Calculations on the D513 Ni2Al3(11-20) / 7 atomic planes of Ta-terminated rock-salt TaN(111) / D513 Ni2Al3(11-20) junction (bottom → top, 4:16:4 surface cells, ε_max = 2.1%, close-packed rows ∥) with GGA-PBEsol (remark: the same calculation in r2SCAN missed its lab check; an idealized interface) yield a W_adh of the upper Ni2Al3 on TaN of 4.14 J/m2.
With GGA-PBEsol, we obtain for 12.5 cat.% Y + 6.25 cat.% Ti co-doped tetragonal ZrO2 (P42/nmc) with compensating O vacancies on 3.12% of O sites (fully relaxed Zr26Y4Ti2O62 supercell, one special quasi-random structure) (remark: not checked against measurements) a shortest pseudocubic lattice parameter of 5.084 Å, an intermediate pseudocubic lattice parameter of 5.116 Å and a longest edge of the pseudocubic cell of 5.124 Å.
Calculations on the La-Pd compound La3Pd4 in R-3 (r2SCAN-optimized geometry) with HSE06 + Boltzmann transport with a constant mean free path (remark: not checked against measurements) yield a [ρ(B) − ρ(0)]/ρ(0) (orbital, B ⊥ J, mean of three axes, Bλ = 100 T nm) of 3.5 %, a [ρ(B) − ρ(0)]/ρ(0) (orbital, B ⊥ J, mean of three axes, Bλ = 1000 T nm) of 87 %, an orbital Δρ∥/ρ0 averaged over three axes at Bℓ = 100 T·nm of 1.9 % and an orbital Δρ∥/ρ0 averaged over three axes at Bℓ = 1000 T·nm of 39 %.
With HSE, we obtain for an O_i-C_i pair in 4H-SiC (ground-state structure at each charge state q) (remark: not checked against measurements) a V_rel (q = +2, EF = VBM) of 17.8 Å^3, a V_rel (q = +2, EF = CBM) of 18.5 Å^3, a rate of change of the formation energy with equibiaxial tensile strain in (001), charge +2, Fermi level at the top of the valence band of -321 meV/%, a strain derivative of the defect formation energy for uniaxial stress along [100] (tensile strain positive), charge state +2, EF at the VBM, minimum over defect orientations of -167 meV/% and a strain coefficient of the formation energy (tension positive) for uniaxial loading along [100] with free lateral relaxation, most positive over orientations, charge +2, Fermi level at EV of -47 meV/%.
Calculations on a 5-atom Mo cluster on bare distorted cubic TaN(100) (unreacted with the surface) with GGA-PBEsol (remark: the same calculation in r2SCAN+rVV10 missed its lab check; rests on an intact structure that is metastable against reacting with the surface; a soft, vacancy-free slab, unlike the real crystal) yield an energy of the heaped or upright form less the flat-lying form of -0.28 eV.
With scalar-relativistic CCSD(T), we obtain for a neutral Nb atom interacting with a neutral Cd atom in vacuum (collision: head-on, energy: CM frame, electronic state: lowest found) (remark: not checked against measurements) an internuclear separation at closest approach for E = 3000 eV of 0.4914 Å.
With RPBE, we obtain for the Mg-Rh compound Mg2Rh in I4/mmm (remark: not checked against measurements) a total Fermi surface area, summed over both spins of 22.6 Å⁻², an average Fermi velocity of 7.67 ×10⁵ m/s and an electronic density of states at the Fermi energy, N(EF) of 0.339 states/(eV atom).
Calculations on the Sr-Mg-Pt compound SrMgPt in Pnma (crystal structure from r2SCAN, cell edges b, a, c in order of increasing length) with GGA-PBEsol yield an average Fermi velocity of 6.44 ×10⁵ m/s.
With transition-state theory on rev-vdW-DF2//r2SCAN+rVV10, we obtain for the reaction [C6H15O3Si]* + Hf(MeCp)2Me(OMe) → Me* + [C6H15O3Si]Hf(MeCp)2(OMe)* (Hf(MeCp)2Me(OMe) = methoxo(methyl)bis(methylcyclopentadienyl)hafnium) at a full inhibitor layer of trimethoxy(propyl)silane (bound by Si(nPr)(OMe)3 → SiC6H15O3* + ½ H2; 1.9 per nm²) on bare Ru(0001) (1.57 nm² cell, gas at 10 Pa) (remark: not checked against measurements; the product can fall back, so it assumes a further step that takes 1 s; with estimated vibrations) a lg(r_net / s⁻¹) per site, competing pathways excluded, T = 150 °C of -22.0, a lg(r_net / s⁻¹) per site, competing pathways excluded, T = 250 °C of -19.3 and a lg(r_net / s⁻¹) per site, competing pathways excluded, T = 350 °C of -18.9.
With ωB97M-V//ωB97X-D3(BJ), we obtain for the gas-phase dissociation SiH3(OtBu)⁺ → SiH2(OtBu)⁺ + H (remark: not checked against measurements) a dissociation energy (T = 0 K) of 0.99 eV.
Calculations on SiHCl on Si-terminated hexagonal MoSi2(10-11) with r2SCAN+rVV10//rev-vdW-DF2 (remark: the same calculation in rev-vdW-DF2 missed its lab check) yield a formation energy (gas-phase references: SiH4, HCl, H2) of -1.75 eV.
With PBE0-D3(BJ)//ωB97X-D3(BJ), we obtain for the gas-phase dissociation AsH2(OEt) → AsH2 + OEt (remark: not checked against measurements; a structure keeps a stray imaginary mode) a BDE(0 K) of 2.65 eV.
Calculations on interstitial C in zinc-blende SiGe in F-43m (an ordered alloy, net spin 1 μB at charge +1 and 0 μB at charge 0) with HISS (remark: such values missed their lab check) yield an Eem for electron capture at q = +1 (vertical, if radiative) of 0.76 eV, a vertical photoionization energy for electron emission from charge state 0 of 1.04 eV, a vertical photoluminescence energy for hole capture at charge 0 of 0.31 eV and a vertical photoionisation energy for hole release from charge state +1 of 0.59 eV.
Calculations on an excess fluorine atom in a-Ta36Si14N50 (ground-state site, average across supercells) with r²SCAN (remark: a learned potential made the glass) yield a distance from F to the nearest host atom of 1.94 Å and a coordination number of F of 2.
Calculations on a Co_Al center in Al-Sc compound Al3Sc in Pm-3m with r2SCAN + defect scattering theory (remark: not checked against measurements; may not be converged with the cell's size; it's magnetic in only some functionals) yield a dilute-limit defect resistivity per at.% of 15.9 μΩ cm per at.%.
Calculations on the transition state in the aqueous oxidation of the Ge-Si bond of GeH2(SiH3)-SiH3 (a cluster model of SiGe) by ClO⁻ (3 further explicit waters, etchant at 1 mol/L, one-step oxidation; at this point: Ge-O forms, Si-O forms, Ge-Si breaks and O-Cl breaks) with ωB97M-V/SMD//B3LYP-D4 yield a Wiberg bond index (WBI) for the Ge-Si bond to the departing group of 0.77, a net atomic charge of the germanium centre from intrinsic atomic orbitals of 0.00 e, an IAO charge on the leaving Si of 0.63 e and a Wiberg bond order of the Ge–O bond being formed of 0.11.